DFT results

formula	case	method	remark	surface energy (mean of both faces, relative to the crystal and free NH3 at 0 K) [J/m²]	energy relative to the bulk monoclinic (P21/c) phase and free NH3 at 0 K [meV per cation]	energy of the crystal that it was cut from relative to the bulk monoclinic (P21/c) phase [meV per cation]
freestanding (100)-oriented antipolar Pbca Hf<sub>0.5</sub>Zr<sub>0.5</sub>O<sub>2</sub> thin film with a thickness of 6 cation layers	indexed with a = 10.0 Å, b = 5.2 Å, c = 5.1 Å, alternating Hf/Zr layers, coverage of 2 NH<sub>3</sub> per 27 Å² surface cell on each side	LDA on r²SCAN+rVV10 geometries	not checked against measurements	0.06	43.0	26.8